Relaxed structures from a DFT study of the reaction O-GaMe2* + Me2NNH2 → O-GaMe(NHNMe2)* + CH4 (co-reactant's ligand exchange; following O-H* + GaMe3 → O-GaMe2* + CH4; the grafted Ga is bonded to one O and one OH of the surface) on α-cristobalite SiO2(101) with 4.9 single silanols per nm²

They can include metastable forms, forms that only their symmetry keeps from distorting, and reference structures, such as a clean host or a free molecule. Many lattices were held, and may come from another functional. Learned potentials proposed many of the starting structures, and made any amorphous part.

A slab (3 C, 1 Ga, 25 H, 2 N, 64 O and 32 Si atoms), relaxed in r2SCAN+rVV10 with the first 40 atoms held:
127
Lattice="12.8567 0 0 -2.0524 12.6918 0 0 0 25" pbc="T T F"
H 7.08 2.814 6
H 3.353 5.987 6
H -0.375 9.16 6
H 8.755 12.333 6
H 1.73 0.184 6.474
H 10.859 3.357 6.474
H 7.132 6.53 6.474
H 3.405 9.703 6.474
O 5.86 1.102 7.332
O 2.133 4.275 7.332
O 11.262 7.448 7.332
O 7.535 10.621 7.332
Si 6.589 2.542 7.355
Si 2.862 5.715 7.355
Si -0.866 8.888 7.355
Si 8.264 12.061 7.355
Si 2.254 0.295 7.843
O 9.267 0.518 7.774
Si 11.383 3.467 7.843
O 5.539 3.691 7.774
Si 7.656 6.64 7.843
O 1.812 6.864 7.774
Si 3.929 9.813 7.843
O 10.941 10.037 7.774
O 0 2.816 7.898
O 9.129 5.989 7.898
O 5.402 9.162 7.898
O 1.675 12.335 7.898
Si 5.232 0.017 8.345
O 2.383 1.84 8.29
Si 1.505 3.19 8.345
O 11.512 5.013 8.29
Si 10.634 6.363 8.345
O 7.785 8.186 8.29
Si 6.907 9.536 8.345
O 4.058 11.358 8.29
O 7.806 2.577 8.414
O 4.078 5.75 8.414
O 0.351 8.923 8.414
O 9.481 12.096 8.414
Si 9.108 1.72 8.854
O 10.407 2.677 8.867
Si 5.379 4.894 8.854
O 6.681 5.85 8.864
Si 1.651 8.065 8.853
O 2.955 9.02 8.865
Si 10.78 11.237 8.854
O -0.775 12.194 8.865
O 5.225 0.658 9.827
O 1.52 3.838 9.819
O 10.648 7.003 9.825
O 6.937 10.189 9.818
O 1.46 7.482 10.348
O 10.574 10.651 10.345
O 8.932 1.144 10.359
O 5.199 4.335 10.359
O 0.055 2.183 11.239
O 9.179 5.349 11.247
O 5.45 8.525 11.2
Si 6.248 9.932 11.244
Si 4.528 0.446 11.269
Si 0.842 3.602 11.26
Si 9.969 6.766 11.263
O 1.698 11.723 11.266
O 3.558 1.684 11.61
O -0.182 4.816 11.574
O 8.948 7.977 11.588
O 5.219 11.139 11.569
Si 9.401 1.363 11.896
Si 5.646 4.559 11.901
Si 1.917 7.724 11.885
Si 11.062 10.863 11.878
O -0.335 10.236 12.117
O 10.868 0.772 12.186
O 7.114 3.947 12.18
O 3.391 7.114 12.151
O 2.044 9.288 12.239
O -1.678 12.434 12.233
O 9.478 2.926 12.278
O 5.775 6.13 12.272
O 5.731 0.467 12.373
Si 12.431 1.132 12.386
O 1.988 3.64 12.393
Si 8.665 4.316 12.394
O 11.122 6.79 12.398
Si 4.935 7.504 12.36
O 7.389 9.959 12.39
Si 1.201 10.668 12.419
Si -0.403 5.929 12.732
Si 8.722 9.1 12.736
Si 4.993 12.293 12.669
O 8.337 0.549 12.826
Si 3.312 2.785 12.79
O 4.584 3.797 12.844
O 0.862 6.932 12.828
O 9.988 10.098 12.828
O -0.145 1.798 13.846
O 5.184 8.248 13.799
O 8.92 4.997 13.856
O 1.442 11.31 13.851
H 0.782 1.778 14.14
O -0.752 5.195 14.147
H 6.089 8.173 14.141
O 4.628 11.512 14.105
O 2.974 2.112 14.204
H 9.84 4.972 14.162
O 8.36 8.375 14.153
H 4.975 10.605 14.178
H -0.328 4.346 14.323
H 8.747 7.507 14.318
H 3.638 1.518 14.717
H 6.876 1.479 14.904
H 5.631 2.755 14.986
Ga 2.734 11.459 15.143
H 3.128 8.972 15.465
C 6.269 2.104 15.583
N 4.483 0.566 15.751
C 3.099 9.828 16.142
H 6.955 2.725 16.164
H 3.675 0.497 16.372
N 5.459 1.322 16.501
H 4.048 9.887 16.679
H 4.854 12.462 16.74
H 2.305 9.659 16.874
C 6.287 0.47 17.334
H 6.96 1.092 17.929
H 3.605 12.583 18.013

A slab (3 C, 1 Ga, 25 H, 2 N, 64 O and 32 Si atoms), relaxed in r2SCAN+rVV10 with the first 40 atoms held:
127
Lattice="12.8567 0 0 -2.0524 12.6918 0 0 0 25" pbc="T T F"
H 7.08 2.814 6
H 3.353 5.987 6
H -0.375 9.16 6
H 8.755 12.333 6
H 1.73 0.184 6.474
H 10.859 3.357 6.474
H 7.132 6.53 6.474
H 3.405 9.703 6.474
O 5.86 1.102 7.332
O 2.133 4.275 7.332
O 11.262 7.448 7.332
O 7.535 10.621 7.332
Si 6.589 2.542 7.355
Si 2.862 5.715 7.355
Si -0.866 8.888 7.355
Si 8.264 12.061 7.355
Si 2.254 0.295 7.843
O 9.267 0.518 7.774
Si 11.383 3.467 7.843
O 5.539 3.691 7.774
Si 7.656 6.64 7.843
O 1.812 6.864 7.774
Si 3.929 9.813 7.843
O 10.941 10.037 7.774
O 0 2.816 7.898
O 9.129 5.989 7.898
O 5.402 9.162 7.898
O 1.675 12.335 7.898
Si 5.232 0.017 8.345
O 2.383 1.84 8.29
Si 1.505 3.19 8.345
O 11.512 5.013 8.29
Si 10.634 6.363 8.345
O 7.785 8.186 8.29
Si 6.907 9.536 8.345
O 4.058 11.358 8.29
O 7.806 2.577 8.414
O 4.078 5.75 8.414
O 0.351 8.923 8.414
O 9.481 12.096 8.414
Si 5.376 4.898 8.837
Si 1.649 8.066 8.844
Si 10.781 11.238 8.849
Si 9.102 1.715 8.862
O 10.407 2.671 8.867
O 6.685 5.845 8.867
O 2.955 9.016 8.865
O -0.775 12.195 8.865
O 5.269 0.641 9.828
O 1.538 3.811 9.839
O 10.682 6.977 9.836
O 6.952 10.194 9.82
O 5.127 4.353 10.331
O 1.43 7.472 10.327
O 10.589 10.646 10.341
O 8.899 1.145 10.367
O 5.479 8.528 11.172
O 1.745 11.679 11.248
Si 4.61 0.384 11.277
O 0.12 2.123 11.252
Si 0.909 3.539 11.3
O 9.297 5.259 11.272
Si 10.062 6.689 11.291
Si 6.283 9.946 11.263
O 3.65 1.637 11.61
O 9.007 7.87 11.633
O -0.11 4.742 11.666
O 5.314 11.154 11.671
Si 5.676 4.548 11.832
Si 1.962 7.69 11.837
Si 9.401 1.269 11.903
O 7.14 3.885 11.946
Si -1.732 10.828 11.859
O 3.434 7.032 11.999
O 10.898 0.696 12.07
O -0.274 10.184 12.062
O 5.845 6.114 12.249
O 2.134 9.247 12.206
Si 4.954 7.463 12.269
O -1.628 12.387 12.261
O 5.774 0.369 12.399
Si 12.438 1.069 12.362
O 9.451 2.823 12.372
O 2.056 3.521 12.44
Si 8.664 4.23 12.355
O 11.215 6.715 12.42
O 7.444 9.825 12.398
Si 1.261 10.613 12.388
Si 8.81 9.036 12.735
Si 3.424 2.727 12.791
O 4.655 3.795 12.823
Si -0.291 5.891 12.8
O 0.945 6.93 12.83
O 10.069 10.041 12.815
O 8.444 0.405 12.886
Si 5.005 12.228 12.917
O 5.068 8.21 13.738
H 4.693 10.059 13.735
O 12.573 1.722 13.849
O 1.476 11.211 13.844
H 6.278 2.428 13.877
O 8.787 4.849 13.855
H 8.623 5.791 13.976
O 4.541 10.99 14.007
H 0.611 1.788 14.206
O 3.249 2.032 14.234
H 5.922 8.137 14.184
O 8.573 8.32 14.194
O -0.402 5.259 14.285
H 12.016 4.406 14.368
H 3.989 1.445 14.547
H 7.945 2.303 14.495
C 6.898 2.085 14.698
H 9.28 8.412 14.836
N 6.726 0.634 14.862
Ga 2.83 11.241 15.075
N 5.354 0.398 15.294
H 8.7 0.324 15.516
H 6.599 2.601 15.619
C 7.685 0.17 15.885
H 2.879 8.866 15.917
H 5.477 11.802 16.083
H 5.296 0.728 16.26
C 2.779 9.835 16.412
H 7.547 0.739 16.813
H 1.823 9.844 16.94
H 3.582 9.938 17.145

A slab (3 C, 1 Ga, 25 H, 2 N, 64 O and 32 Si atoms), relaxed in r2SCAN+rVV10 with the first 40 atoms held:
127
Lattice="12.8567 0 0 -2.0524 12.6918 0 0 0 25" pbc="T T F"
H 7.08 2.814 6
H 3.353 5.987 6
H -0.375 9.16 6
H 8.755 12.333 6
H 1.73 0.184 6.474
H 10.859 3.357 6.474
H 7.132 6.53 6.474
H 3.405 9.703 6.474
O 5.86 1.102 7.332
O 2.133 4.275 7.332
O 11.262 7.448 7.332
O 7.535 10.621 7.332
Si 6.589 2.542 7.355
Si 2.862 5.715 7.355
Si -0.866 8.888 7.355
Si 8.264 12.061 7.355
Si 2.254 0.294 7.843
O 9.266 0.518 7.774
Si 11.383 3.467 7.843
O 5.539 3.691 7.774
Si 7.656 6.64 7.843
O 1.812 6.864 7.774
Si 3.929 9.813 7.843
O 10.942 10.037 7.774
O 0 2.816 7.898
O 9.129 5.989 7.898
O 5.402 9.162 7.898
O 1.675 12.335 7.898
Si 5.232 0.017 8.345
O 2.383 1.84 8.29
Si 1.505 3.19 8.345
O 11.512 5.013 8.29
Si 10.634 6.363 8.345
O 7.785 8.186 8.29
Si 6.907 9.536 8.345
O 4.058 11.358 8.29
O 7.806 2.577 8.414
O 4.078 5.75 8.414
O 0.351 8.923 8.414
O 9.48 12.096 8.414
Si 5.381 4.898 8.843
Si 1.649 8.066 8.85
Si 9.103 1.714 8.86
O 10.407 2.671 8.868
O 6.683 5.852 8.866
O 2.955 9.017 8.867
Si 10.779 11.237 8.853
O -0.776 12.194 8.867
O 5.248 0.639 9.831
O 1.545 3.805 9.841
O 10.665 7.008 9.822
O 6.929 10.218 9.807
O 5.196 4.347 10.347
O 1.437 7.476 10.34
O 10.571 10.649 10.344
O 8.901 1.133 10.359
O 9.278 5.282 11.224
O 5.421 8.599 11.179
Si 6.239 10.012 11.247
Si 4.57 0.408 11.277
O 0.096 2.132 11.257
Si 0.89 3.546 11.291
Si 10.01 6.73 11.263
O 1.691 11.71 11.269
O 3.621 1.679 11.591
O -0.127 4.762 11.62
O 8.954 7.901 11.613
O 5.274 11.229 11.636
Si 9.387 1.289 11.895
Si 5.673 4.605 11.867
Si 1.925 7.706 11.866
Si 11.069 10.822 11.877
O 10.877 0.717 12.11
O 7.141 3.992 12.131
O 3.404 7.088 12.087
O -0.324 10.192 12.091
O 5.808 6.181 12.227
O 2.067 9.266 12.232
O 9.456 2.855 12.308
Si 4.932 7.533 12.295
O -1.666 12.385 12.274
O 5.726 0.411 12.408
Si 12.423 1.077 12.375
Si 8.706 4.281 12.369
O 11.17 6.763 12.389
O 7.411 9.928 12.367
Si 1.205 10.639 12.408
O 2.018 3.548 12.454
Si -0.363 5.902 12.747
Si 8.721 9.056 12.728
Si 3.401 2.761 12.783
O 4.616 3.845 12.819
O 0.901 6.907 12.836
O 10.005 10.035 12.819
O 8.404 0.462 12.884
Si 4.969 12.275 12.909
H 4.707 10.091 13.745
O 8.947 4.972 13.831
O 5.123 8.275 13.757
O -0.236 1.742 13.855
H 6.202 2.466 13.909
O 1.43 11.243 13.86
O 4.516 11.025 13.986
H 9.87 4.976 14.131
H 6.028 8.251 14.106
H 0.649 1.64 14.229
O 3.234 2.054 14.222
O -0.724 5.192 14.173
O 8.344 8.355 14.155
H -0.321 4.332 14.342
H 8.7 7.472 14.31
H 3.975 1.466 14.539
H 7.886 2.349 14.474
C 6.847 2.118 14.708
N 6.692 0.664 14.859
Ga 2.806 11.258 15.065
N 5.323 0.418 15.295
H 8.672 0.364 15.499
H 6.57 2.62 15.643
C 7.659 0.2 15.873
H 2.818 8.879 15.896
H 5.462 11.83 16.065
H 5.271 0.735 16.267
C 2.782 9.848 16.398
H 7.523 0.763 16.805
H 1.859 9.892 16.981
H 3.631 9.918 17.081

A slab (3 C, 1 Ga, 25 H, 2 N, 64 O and 32 Si atoms), relaxed in r2SCAN+rVV10 with the first 40 atoms held:
127
Lattice="12.8567 0 0 -2.0524 12.6918 0 0 0 25" pbc="T T F"
H 7.08 2.814 6
H 3.353 5.987 6
H -0.375 9.16 6
H 8.755 12.333 6
H 1.73 0.184 6.474
H 10.859 3.357 6.474
H 7.132 6.53 6.474
H 3.405 9.703 6.474
O 5.86 1.102 7.332
O 2.133 4.275 7.332
O 11.262 7.448 7.332
O 7.535 10.621 7.332
Si 6.589 2.542 7.355
Si 2.862 5.715 7.355
Si -0.866 8.888 7.355
Si 8.264 12.061 7.355
Si 2.254 0.295 7.843
O 9.267 0.518 7.774
Si 11.383 3.467 7.843
O 5.539 3.691 7.774
Si 7.656 6.64 7.843
O 1.812 6.864 7.774
Si 3.929 9.813 7.843
O 10.941 10.037 7.774
O 0 2.816 7.898
O 9.129 5.989 7.898
O 5.402 9.162 7.898
O 1.675 12.335 7.898
Si 5.232 0.017 8.345
O 2.383 1.84 8.29
Si 1.505 3.19 8.345
O 11.512 5.013 8.29
Si 10.634 6.363 8.345
O 7.785 8.186 8.29
Si 6.907 9.536 8.345
O 4.058 11.358 8.29
O 7.806 2.577 8.414
O 4.078 5.75 8.414
O 0.351 8.923 8.414
O 9.481 12.096 8.414
Si 9.1 1.72 8.847
O 10.41 2.668 8.868
Si 5.38 4.894 8.851
O 6.682 5.851 8.863
Si 1.648 8.059 8.851
O 2.951 9.018 8.868
Si 10.781 11.242 8.852
O -0.771 12.193 8.868
O 5.221 0.634 9.842
O 1.572 3.821 9.825
O 10.684 7.01 9.821
O 6.938 10.175 9.826
O 8.841 1.157 10.336
O 1.433 7.432 10.325
O 5.213 4.323 10.351
O 10.588 10.695 10.365
O 0.131 2.128 11.203
O 9.253 5.31 11.208
O 5.463 8.52 11.224
Si 4.625 0.407 11.328
Si 0.92 3.544 11.27
Si 10.031 6.73 11.262
Si 6.271 9.923 11.271
O 1.772 11.687 11.348
O -0.128 4.737 11.583
O 9.008 7.928 11.612
O 5.273 11.135 11.628
O 3.619 1.611 11.715
Si 9.397 1.342 11.842
O 10.868 0.687 11.928
Si 5.707 4.555 11.877
Si 1.936 7.632 11.85
Si 11.064 10.872 11.899
O 7.176 3.929 12.121
O 3.416 7.023 12.057
O -0.322 10.266 12.148
O 9.555 2.899 12.25
O 5.842 6.126 12.239
O 2.044 9.199 12.189
Si 12.363 1.142 12.325
Si 4.94 7.462 12.341
O 5.828 0.422 12.405
O 2.053 3.562 12.416
Si 8.727 4.282 12.354
O 11.19 6.731 12.392
O 7.438 9.894 12.394
Si 1.25 10.585 12.417
O -1.706 12.433 12.363
Si -0.354 5.846 12.739
Si 3.416 2.776 12.837
O 4.652 3.816 12.838
O 0.911 6.853 12.838
Si 8.764 9.047 12.755
Si 5.091 12.258 12.79
O 8.412 0.568 12.857
O 10.019 10.073 12.85
O 12.454 1.926 13.737
O 8.966 4.986 13.811
O 5.054 8.143 13.817
O 1.552 11.079 13.909
H 9.881 4.954 14.13
O -0.689 5.082 14.142
H -0.722 12.586 14.066
H -0.444 4.143 14.163
H 8.689 7.383 14.24
H 5.948 8.268 14.161
O 8.48 8.325 14.187
O 4.965 11.563 14.249
O 3.313 2.203 14.338
H 4.467 10.738 14.272
H -0.177 1.414 14.584
H 2.679 1.482 14.55
N 1.615 0.032 15.037
H 10.093 11.527 15.176
Ga 0.794 11.411 15.498
N 0.465 0.465 15.767
C 10.38 12.043 16.094
H 1.518 2.039 16.642
H 9.479 12.428 16.577
H 10.875 11.324 16.769
C 0.891 1.201 16.949
H 2.572 10.555 17.037
H 1.145 9.506 17.062
C 1.481 10.546 17.074
H 0.009 1.575 17.471
H 1.462 0.558 17.64
H 1.141 11.022 17.993
